compound & system & method & remark & log10 of the net rate per site in s⁻¹ at 150 °C, for this reaction in the absence of competing ones & log10 of the net rate per site in s⁻¹ at 250 °C, for this reaction in the absence of competing ones & log10 of the net rate per site in s⁻¹ at 350 °C, for this reaction in the absence of competing ones \\
\hline
amorphous TiO$_2$ with 4.1 OH/nm² & reaction O-H* + Ru(tmm)(CO)3 → O-Ru(CO)3(tmm·H)* (Ru(tmm)(CO)3 = tricarbonyl(trimethylenemethane)ruthenium) at a full inhibitor layer of bis(dimethylamino)dimethylsilane (bound by SiMe2(NMe2)2 + H* → SiC4H12N* + C2H7N; 2.0 per nm²), supercell area 1.46 nm², p$_{gas}$ = 10 Pa & transition-state theory on HSE06-D3(BJ)//r2SCAN+rVV10 & not checked against measurements; an unconfirmed saddle; one patch of a glass that a learned potential made; the product can fall back, so it assumes a further step that takes 1 s; with estimated vibrations & -12.6 & -12.8 & -13.0 \\